DFT results

At the MACE-MPA-0 (machine-learned potential) level, ordered MgS0.75Te0.25 (space group P3m1) shows a C44 of 12.50 GPa, a Poisson's ratio ν_H in the Hill approximation of 0.353, a longitudinal wave speed c_L in a polycrystal of 5.113 km s⁻¹, a speed of sound (shear waves, polycrystal) of 2.438 km s⁻¹ and a Debye temperature from elastic constants of 275.9 K.
At the PET-MAD-S 1.6 (machine-learned potential) level, WSe3 (space group P4/nmm) shows a C44 of 6.55 GPa, a Poisson's ratio ν_H in the Hill approximation of 0.295, a longitudinal wave speed c_L in a polycrystal of 2.985 km s⁻¹, a speed of sound (shear waves, polycrystal) of 1.610 km s⁻¹ and a Debye temperature from elastic constants of 168.0 K.
At the revPBE level, In2NP (space group P-4m2) shows a C44 of 43.59 GPa.
At the DFT-PBE level, InGaAlAs3 (space group P3m1) shows a C44 of 30.01 GPa.
At the SevenNet-l3i5 (machine-learned potential) level, ordered AgTa0.5Nb0.5O3 (space group R3) shows a C44 of 17.30 GPa, a Poisson's ratio ν_H in the Hill approximation of 0.418, a longitudinal wave speed c_L in a polycrystal of 4.536 km s⁻¹, a speed of sound (shear waves, polycrystal) of 1.698 km s⁻¹ and a Debye temperature from elastic constants of 246.1 K.
At the MACE-MPA-0 (machine-learned potential) level, Mn3Fe3Zr2N2 (space group P-4m2) shows a C44 of 59.69 GPa.
According to MACE-MPA-0 (machine-learned potential), Ba2SrTi3O9 (space group P-3m1) has a C44 of 98.04 GPa.
At the revPBE level, fcc Ti shows a C44 of 59.67 GPa, a Poisson's ratio ν_H in the Hill approximation of 0.346, a longitudinal wave speed c_L in a polycrystal of 5.785 km s⁻¹, a speed of sound (shear waves, polycrystal) of 2.806 km s⁻¹ and a Debye temperature from elastic constants of 359.7 K. In the lab, Ti (P63/mmc) shows a longitudinal speed of sound of 6100 m/s, or 6.1 km/s (typical value) and a transverse speed of sound of 3.12 km/s. In the lab, Ti (phase not stated) shows a Debye temperature of 420 K (mostly from low-temperature calorimetry). In the lab, Ti (α hcp, P63/mmc) shows a Poisson's ratio of 0.32.